{"formula": "O vacancy with 2 H added, near the interface between amorphous SiO2 and the amorphous InGaZnO4 beneath it (model 2)", "case": "distance from interface 1 into the amorphous InGaZnO4: 1.2 Å", "xc": "r²SCAN", "remark": "one site in one model; the defect moves or rebonds away from this site; a nearby site is lower; a lower structure may be missing; the passivant doesn't stay bonded at the defect; an unsure charge correction; not checked against measurements", "energy required to remove 2 H as free atoms, with E_F at the VBM of amorphous InGaZnO4 [eV]": 9.81, "binding energy against dissociation into 2 free H atoms (positive = bound), at E_F = E_V + E_g/2 of amorphous InGaZnO4 [eV]": 8.30, "−ΔE for the capture of 2 free H atoms, E_F at the CBM of a-InGaZnO4 [eV]": 6.79}
{"formula": "O-deficient site (V_O) with 2 H added, close to the a-Al2O3/a-InGaZn4O7 interface", "case": "distance from interface 1 into the amorphous Al2O3: 1.9 Å", "xc": "HISS", "remark": "one site in one model; a lower structure may be missing; the passivant doesn't stay bonded at the defect; its depth differs with its charge; not checked against measurements", "energy required to remove 2 H as free atoms, with E_F at the VBM of amorphous InGaZn4O7 [eV]": 10.16, "binding energy against dissociation into 2 free H atoms (positive = bound), at E_F = E_V + E_g/2 of amorphous InGaZn4O7 [eV]": 6.77}
{"formula": "O-deficient site (V_O) with 2 H added, close to the a-HfO2/a-InGaZn4O7 interface", "case": "distance from interface 1 into the amorphous InGaZn4O7: 1.8 Å", "xc": "HISS", "remark": "one site in one model; a lower structure may be missing; its depth differs with its charge; not checked against measurements", "E_B (positive = exothermic binding) from 2 atomic H, same charge +2 on both sides of the reaction [eV]": 4.82}
{"formula": "O-deficient site (V_O) with 2 H added, close to the a-Al2O3/a-InGaZnO4 interface", "case": "distance from interface 2 into the amorphous Al2O3: 1.4 Å", "xc": "HISS", "remark": "one site in one model; a nearby site is lower; a lower state of another sort isn't counted; a lower structure may be missing; the passivant doesn't stay bonded at the defect; includes a wider rearrangement of the stack; an unsure charge correction; not checked against measurements", "energy required to remove 2 H as free atoms, with E_F at the VBM of amorphous InGaZnO4 [eV]": 11.65, "binding energy against dissociation into 2 free H atoms (positive = bound), at E_F = E_V + E_g/2 of amorphous InGaZnO4 [eV]": 8.09}
{"formula": "O-deficient site (V_O) with 2 H added, close to the a-HfO2/a-InGa3Zn2O8 interface", "case": "distance from interface 2 into the amorphous HfO2: 0.1 Å", "xc": "r²SCAN", "remark": "one site in one model; the defect moves or rebonds away from this site; a lower structure may be missing; includes a wider rearrangement of the stack; not checked against measurements", "E_B (positive = exothermic binding) from 2 atomic H, same charge +2 on both sides of the reaction [eV]": 4.25}
{"formula": "O-deficient site (V_O) with 2 H added, close to the a-Al2O3/a-InGa3Zn2O8 interface", "case": "distance from interface 1 into the amorphous InGa3Zn2O8: 1.1 Å", "xc": "HSE", "remark": "one site in one model; a lower structure may be missing; the passivant doesn't stay bonded at the defect; includes a wider rearrangement of the stack; not checked against measurements", "energy required to remove 2 H as free atoms, with E_F at the VBM of amorphous InGa3Zn2O8 [eV]": 9.90, "binding energy against dissociation into 2 free H atoms (positive = bound), at E_F = E_V + E_g/2 of amorphous InGa3Zn2O8 [eV]": 7.04}
{"formula": "an O vacancy with added 2 H near the interface of monoclinic HfO2(001) on amorphous SiO2", "case": "0.5 Å into the monoclinic HfO2 from interface 2", "xc": "r²SCAN", "remark": "one site in one model; includes a wider rearrangement of the stack; not checked against measurements", "E_B (positive = exothermic binding) from 2 atomic H, same charge +1 on both sides of the reaction [eV]": 5.14, "E_B (positive = exothermic binding) from 2 atomic H, same charge 0 on both sides of the reaction [eV]": 6.69, "binding energy (positive if bound) relative to 2 free H atoms (Fermi level at mid-gap of monoclinic HfO2) [eV]": 6.19, "binding energy (positive if bound) relative to 2 free H atoms (Fermi level at the CBM of monoclinic HfO2) [eV]": 6.48}
{"formula": "O-deficient site (V_O) with 2 H added, close to the a-HfO2/a-In2O3 interface", "case": "distance from interface 1 into the amorphous In2O3: 0.6 Å", "xc": "r²SCAN", "remark": "one site in one model; a lower structure may be missing; the passivant doesn't stay bonded at the defect; includes a wider rearrangement of the stack; not checked against measurements", "energy required to remove 2 H as free atoms, with E_F at the VBM of amorphous In2O3 [eV]": 10.52, "binding energy against dissociation into 2 free H atoms (positive = bound), at E_F = E_V + E_g/2 of amorphous In2O3 [eV]": 9.40, "−ΔE for the capture of 2 free H atoms, E_F at the CBM of a-In2O3 [eV]": 8.27}
{"formula": "an O vacancy with added 2 H near the interface of amorphous Al2O3 on amorphous In3GaZn2O8", "case": "0.4 Å into the amorphous Al2O3 from interface 2", "xc": "HSE", "remark": "one site in one model; a nearby site is lower; a lower state of another sort isn't counted; includes a wider rearrangement of the stack; a lower structure may be missing; the passivant doesn't stay bonded at the defect; the defect moves or rebonds away from this site; its depth differs with its charge; not checked against measurements", "energy required to remove 2 H as free atoms, with E_F at the VBM of amorphous In3GaZn2O8 [eV]": 8.96, "binding energy against dissociation into 2 free H atoms (positive = bound), at E_F = E_V + E_g/2 of amorphous In3GaZn2O8 [eV]": 6.69}
{"formula": "regular Si-Si bond with added 2 H near the interface of nitrided SiO2 on Si(001)", "case": "located in Si, interface 1 at a distance of 1.2 Å", "xc": "HSE", "remark": "one site in one model; not checked against measurements", "E_B (positive = exothermic binding) from 2 atomic H, same charge 0 on both sides of the reaction [eV]": 4.72, "binding energy (positive if bound) relative to 2 free H atoms (Fermi level at the VBM of Si) [eV]": 4.72, "binding energy (positive if bound) relative to 2 free H atoms (Fermi level at mid-gap of Si) [eV]": 4.72, "binding energy (positive if bound) relative to 2 free H atoms (Fermi level at the CBM of Si) [eV]": 4.72}
{"formula": "O vacancy with added 2 H near the interface of Si4O5N2 on Si(001)", "case": "distance from interface 1 into the amorphous Si4O5N2: 0.3 Å", "xc": "HISS", "remark": "one site in one model; not checked against measurements", "E_B (positive = exothermic binding) from 2 atomic H, same charge 0 on both sides of the reaction [eV]": 5.31, "binding energy (positive if bound) relative to 2 free H atoms (Fermi level at the VBM of Si) [eV]": 5.31, "binding energy (positive if bound) relative to 2 free H atoms (Fermi level at mid-gap of Si) [eV]": 5.31, "binding energy (positive if bound) relative to 2 free H atoms (Fermi level at the CBM of Si) [eV]": 5.31}
{"formula": "an O vacancy with added 2 H near the interface of amorphous Al2O3 on bixbyite In2O3(001)", "case": "0.1 Å into the amorphous Al2O3 from interface 1", "xc": "HISS", "remark": "one site in one model; a nearby site is lower; a lower state of another sort isn't counted; a lower structure may be missing; the passivant doesn't stay bonded at the defect; the defect moves or rebonds away from this site; includes a wider rearrangement of the stack; an unsure charge correction; not checked against measurements", "binding energy (positive if bound) relative to 2 free H atoms (Fermi level at the VBM of bixbyite In2O3) [eV]": 12.58, "binding energy (positive if bound) relative to 2 free H atoms (Fermi level at mid-gap of bixbyite In2O3) [eV]": 9.03}
{"formula": "Si vacancy with added 2 H near the interface of SiO2 on the polar faces of 4H-SiC", "case": "in the 4H-SiC, 3.2 Å away from interface 1 with SiO2, Si face (0001)", "xc": "HSE", "remark": "one site in one model; the defect moves or rebonds away from this site; not checked against measurements", "binding energy (positive if bound) relative to 2 free H atoms (Fermi level at mid-gap of 4H-SiC) [eV]": 7.80}